Simulation summary

Sc3GeS2 (P-3m1), (11-20) surface, 7.4 Å film / MACE-MPA-0 (machine-learned potential) / surface energy σ: 1.09 J/m²